asymmetric 70° (1 -1 0)/(5 -1 -12) GB in C11b-WSi2 by DFT-r2SCAN -> excess volume per unit area 0.18 Å, shortest Si–Si interatomic distance 2.37 Å, d_min(Si-W) 2.45 Å, shortest W–W interatomic distance 2.70 Å
clean Cu(111), ordered monolayer of the thiol C6HF5S (R-SH → RS* + ½ H2, R = pentafluorophenyl) by r2SCAN+rVV10 on rev-vdW-DF2 geometries (remark: not checked against measurements; without the metal adatoms that real thiolates bind; a small difference, which magnifies errors) -> ΔE_rxn per additional molecule for a coverage change from 2.60 to 3.04 nm⁻² (exothermic if negative) -2.0 eV, ΔE_rxn per additional molecule for a coverage change from 3.04 to 3.64 nm⁻² (exothermic if negative) -1.3 eV
In_i in a-SiBCN:H (8% H), charge +1, Fermi level at the gap centre, ⟨lowest-energy site⟩ averaged over the simulation cells by DFT-r2SCAN (remark: not checked against measurements; the glass is a bond-switching model; the guest binds to a flaw of the glass in some cells; the glass settled further in some cells) -> incorporation energy with respect to bulk In 0.44 eV, incorporation energy relative to an isolated In atom -1.96 eV
a-SiO2 with a surface OH coverage of 4.1 per nm², MoCl5 adsorbed on a full inhibitor layer of dichlorodimethylsilane (bound by SiMe2Cl2 + H* → SiC2H6Cl* + HCl; 2.8 per nm²), less one molecule per cell,, 1.45 nm² surface unit cell by transition-state theory on optB88-vdW//r2SCAN+rVV10 (remark: not checked against measurements; one patch of a glass that a learned potential made; the slab has a lower form; with estimated vibrations) -> activation energy of non-dissociative desorption at 400 °C (Arrhenius) 0.71 eV, common logarithm of k_des in s⁻¹ for the molecularly adsorbed species leaving intact at 250 °C 9.6, common logarithm of k_des in s⁻¹ for the molecularly adsorbed species leaving intact at 400 °C 11.2, common logarithm of k_des in s⁻¹ for the molecularly adsorbed species leaving intact at 550 °C 12.2
gaseous MoCl2(CO)2, name: dicarbonyldichloromolybdenum by ωB97M-V without VV10//ωB97X-D3(BJ) -> permanent dipole moment 0.55 D
gas-phase reaction Ta(O)Et3 → Ta(O)HEt2 + C2H4 by r2SCAN-D4//PBE0-D3(BJ) (remark: not checked against measurements) -> reaction enthalpy ΔHr at T = 298 K 132.3 kJ mol⁻¹
the reaction CHCCHCCCH* → CHCCCHCC* + H* on Ru(10-11) by harmonic transition-state theory on optB88-vdW//rev-vdW-DF2 (remark: the same calculation in rev-vdW-DF2 missed its lab check on barriers) -> 200 °C forward rate constant, log10(k/s⁻¹) 5.3, 300 °C forward rate constant, log10(k/s⁻¹) 6.7, 400 °C forward rate constant, log10(k/s⁻¹) 7.7, log10 kb (s⁻¹ per site, unit coverages) at 300 °C 5.5
nickel monoaluminide (NiAl) (Pm-3m, cubic), Ta diffusing by the vacancy mechanism, on the Ni sublattice, in a pair with one Ni vacancy by DFT-r2SCAN (remark: not checked against measurements; an upper bound; activation energies built on it missed their lab check) -> migration barrier in all three dimensions 2.83 eV, highest saddle-point energy for solute jumps, relative to the most stable solute–vacancy pair 1.60 eV
amorphous InGaZnO4 of low density (5.53 g/cm³), Zn atom (bonded to 4 O; 4.00 Å from the defect) at interstitial H (charge -1; as H on metal; nearest metals Zn at 1.6 Å, In at 2.0 Å, Zn at 3.2 Å, Zn at 3.3 Å and In at 3.7 Å) by DFT-r2SCAN (remark: not checked against measurements; a learned potential made the glass; usually not the lowest form at this charge; without the cell's charged background, about 0.2 eV higher per unit of positive charge; with the core hole its sign may differ) -> initial-state contribution to the Zn 1s binding energy shift from the average over Zn atoms in the defect-free film 0.17 eV, initial-state Zn 1s core-level binding energy shift relative to the same atom in the defect-free structure -0.09 eV
Sn on Mo's site beside a vacancy of S in free-standing monolayer 2H-MoS2 by r2SCAN+rVV10 (remark: a lower bound, as the guest's own compounds aren't counted; not checked against measurements) -> E_f(q = 0), Mo-rich, μ_Sn = μ(α-Sn) 5.67 eV, E_f(q = 0), S-rich, μ_Sn = μ(α-Sn) 4.29 eV
amorphous InGaZnO_x (In/Ga/Zn molar ratio 2/1/2), In atom (bonded to 6 O at 2.16 to 2.29 Å), defect-free quenched configuration #3 by HSE06 on r2SCAN geometries (remark: such values missed their lab check, which had only other elements; a learned potential made the glass) -> QCC C_Q for In-115 140 MHz
gaseous NbF5(PH3), name: pentafluoro(phosphine)niobium by ωB97M-V//ωB97X-D3(BJ) -> energy change of the anion on relaxation from the neutral geometry -0.84 eV
Sn:ZrO2, tetragonal P42/nmc, 3.12% cation-site substitution with 3.12% O-site vacancies that are not charge-compensated, relaxed lattice parameters and positions (zero stress), one Zr31SnO62 SQS, no configurational averaging by r2SCAN+rVV10 -> mass density 6.077 g/cm^3, effective phonon frequency of the polar modes 217 cm⁻¹
aluminum (Al) (Fm-3m, cubic), freestanding 0.23-nm-thick (111)-oriented thin film, 1 monolayer, 300 K, transport along [10-1] by RPBE on rescaled r2SCAN geometries (remark: not checked against measurements) -> G_ball/W 6.34 G₀/nm, ballistic conductance normalised to cross-sectional area 2.09 ×10¹⁵ S/m², conductance per unit cross section relative to bulk in the ballistic limit 1.45, σ/σ_bulk in the constant relaxation time approximation with τ = τ_bulk 1.31
initially bare diamond(100), with symmetric dimers (2×1), after adsorbing 23.7 O per nm², 1.01 nm² cell by HSE06//r2SCAN+rVV10 (remark: a rebuilt layer, which a real surface needn't reach; r2SCAN+rVV10 missed its lab check on level shifts; r2SCAN+rVV10's magnetism here may be an artefact) -> E_VBM − E_vac of the slab -10.12 eV, slab EC relative to the vacuum level -6.73 eV
(2×1) Si(100) with H on every dimer atom, one each, etch step (*Si)2(*SiH)SiH + H2O(g) + H2O(g) → (*Si)(*SiH)SiH(OH) + *SiH + H2O(g) (H2O breaking the Si-Si back bond, with a second H2O as the proton's relay), surface unit cell of 1.18 nm² by transition-state theory on HSE06-D3(BJ)//r2SCAN+rVV10 (remark: r2SCAN+rVV10 missed its lab check on barriers) -> base-10 logarithm of the forward rate constant in s⁻¹ at 25 °C, with the adsorbed state as the initial state -15.8, base-10 logarithm of the forward rate constant in s⁻¹ at 250 °C, with the adsorbed state as the initial state -4.7, base-10 logarithm of the forward rate constant in s⁻¹ at 600 °C, with the adsorbed state as the initial state 1.1